PET-OMat-S (machine-learned potential) predicts that MgAlB4 (space group P6/mmm, no. 191) has a cell volume per atom of 9.0 A^3/atom.

r²SCAN+rVV10 gives substitutional Pb on the Tl site (Pb(Tl)) in HCuTlSeO5 (space group P2_1/m, no. 11) (on 1 of 4 sublattice sites) (remark: not the ground state) a net spin magnetization integrated over the cell of 3 μB and a largest single-site spin moment (m_max) of 0.633 μB.

HSE06+D3(BJ) gives a neutral I interstitial (I(i)) in CdSn2I6 (space group C2/m, no. 12) (vs. pure elements, 27 atoms/cell) (remark: doubtful: it includes the strain energy of another functional's geometry) a defect formation energy of 0.66 eV.

r²SCAN predicts that a sheet of NbGeTe4 (space group Cmc21) (2 layers) has a density of electronic states g(E) within roughly 0.2 eV on either side of the Fermi level of 0.387 states/eV per atom.

In experiments on SiO2 (amorphous), the electron affinity is 0.9 eV (298 K). r²SCAN predicts that the (001) surface of α-cristobalite SiO2 (space group P41212) (7.0 Å film) has an E_vac − E_CBM of 4.11 eV.

HSE gives a neutral Sn vacancy (V(Sn)) (site 2 of 3) in Sr2Zn5Sn3 (space group P4mm, no. 99) (vs. pure elements, 30 atoms/cell) (remark: doubtful: it includes the strain energy of another functional's geometry) a defect formation energy of 1.00 eV.

r²SCAN gives Sr6SSe3Te2 (space group C2/m) a heat of formation of -2.25 eV atom⁻¹.

PBEsol+DMFT gives La2Ir4CoAs3 (space group P-4m2, no. 115) a max. long-lived d moment (PM state) of 1.172 μB and a largest instantaneous d-shell moment m_inst of 1.707 μB.